First-principles data

Compound & Case & Functional & Remark & g(E$_{F}$) [states/(eV atom)] \\
\hline
amorphous Ir$_{36}$Ta$_{24}$N$_{40}$ (a-Ir$_{36}$Ta$_{24}$N$_{40}$) & melt-quenched & LDA on PBEsol geometries & some light atoms bonded to each other; its elements have begun to separate, so it may depend on the cell's size; not fully relaxed; a learned potential made the glass & 0.45 \\